When TaRuNiSi$_3$ (space group R3m, #160) is calculated with DFT (PBEsol), the density of states within about 0.2 eV of the Fermi level is 0.390 states/eV per atom.
We ran DFT-LDA on CoCu$_2$Al$_4$ (space group C2/m, #12) (+3% biaxial strain in the (001) plane, other dimensions held) and found that its density of states within about 0.2 eV of the Fermi level is 0.554 states/eV per atom.
We ran DFT-LDA on NpFe$_2$Si$_2$ (space group I4/mmm, #139) (remark: doubtful: the run may have ended in a false, metastable or unconverged electronic or spin state) and found that its density of states within about 0.2 eV of the Fermi level is 2.874 states/eV per atom and its largest spin moment on one atom is 0.000 μB.
We ran MS0 on ScAuPd$_4$ (space group F-43m, #216) (on the lattice of ErAuPd4) and found that its density of states within about 0.2 eV of the Fermi level is 0.546 states/eV per atom.
We ran DFT-LDA on Sr$_3$BiO$_6$ (space group R-3, #148) (-1% uniaxial strain along [0001]) (remark: doubtful: the average over energy may be far from the value at the Fermi level itself, and can even change the other way) and found that its density of states within about 0.2 eV of the Fermi level is 1.170 states/eV per atom.
We ran DFT (PBEsol) on CuInSb (space group I4mm) and found that its density of states within about 0.2 eV of the Fermi level is 0.396 states/eV per atom.
When CdPbTeO$_6$ (space group P312, #149) (on the lattice of MnPbTeO6) is calculated with DFT (PBEsol), the density of states within about 0.2 eV of the Fermi level is 0.456 states/eV per atom.
When K$_2$OsBr$_6$ (potassium hexabromoosmate) (space group Fm-3m, #225) (-1% uniaxial strain along [111]) is calculated with DFT (PBEsol), the density of states within about 0.2 eV of the Fermi level is 0.524 states/eV per atom, the spin polarisation near the Fermi level is -95.47 %, the largest spin moment on one atom is 1.284 μB, the energy relative to the unstrained cell is 0.291 meV/atom and the uniaxial stress, positive in tension is -0.243 GPa.
When W4Fe (space group I4/m) (on the lattice of Cr4Fe) is calculated with BLYP, the density of states within about 0.2 eV of the Fermi level is 0.749 states/eV per atom, the spin polarisation near the Fermi level is 9.23 % and the largest spin moment on one atom is 0.949 μB.
We ran HISS+SOC on Ti$_2$GaC (space group R3m, #160) (+2% uniaxial strain along [1-100], other dimensions held) and found that its density of states within about 0.2 eV of the Fermi level is 0.213 states/eV per atom and its mean Fermi velocity is 6.273 10⁵ m/s.
We ran WC on Ge4SSeTe2 (space group P-4m2) and found that its density of states within about 0.2 eV of the Fermi level is 0.316 states/eV per atom.
When WIr$_5$Al$_4$ (space group P4/mmm, #123) is calculated with DFT (PBEsol), the density of states within about 0.2 eV of the Fermi level is 0.292 states/eV per atom.
We ran DFT (PBEsol) on Hf2Ru3N5 (space group I4/mmm) (on the lattice of Hf2Ti3N5) and found that its density of states within about 0.2 eV of the Fermi level is 0.608 states/eV per atom, its spin polarisation near the Fermi level is 4.43 % and its largest spin moment on one atom is 0.885 μB.
We ran DFT (PBEsol) on Mn$_2$CoCd (space group F-43m, #216) (remark: not the ground state; doubtful) and found that its density of states within about 0.2 eV of the Fermi level is 1.014 states/eV per atom and its spin polarisation near the Fermi level is 3.12 %.
We ran PBEsol+SOC on ZrFe$_2$In$_5$ (space group I4/mmm, #139) and found that its density of states within about 0.2 eV of the Fermi level is 0.912 states/eV per atom, its largest spin moment on one atom is 2.230 μB and its largest orbital moment on one atom, in size is 0.108 μB.
When SrAu$_2$Ga$_2$ (space group P4/nmm, #129) is calculated with DFT (r2SCAN), the density of states within about 0.2 eV of the Fermi level is 0.421 states/eV per atom.